Simulation summary

aqueous [Fe(C$_{2}$H$_{4}$N$_{4}$)(OH)(H$_{2}$O)$_{4}$]²⁺ ion, octahedral, sextet, ligand bound by 1 ring N, protonated at ring N; ligand, in any protonation state: 3-amino-1,2,4-triazole / ωB97M-V/SMD//B3LYP-D4 with no outer waters / WBI between Fe and the donor N atom in the ligand ring: 0.33 / Fe–hydroxido Wiberg BO: 0.65 / smallest Fe–O(water) Wiberg bond index (WBI): 0.17 / largest Fe–water Wiberg bond order: 0.21
aqueous [Fe(C$_{3}$H$_{4}$N$_{2}$)(H$_{2}$O)$_{5}$]³⁺ ion, octahedral, sextet, ligand bound by 1 ring N, protonated at ring N; ligand, in any protonation state: imidazole / ωB97M-V/SMD//B3LYP-D4 with no outer waters / WBI between Fe and the donor N atom in the ligand ring: 0.36 / smallest Fe–O(water) Wiberg bond index (WBI): 0.22 / largest Fe–water Wiberg bond order: 0.26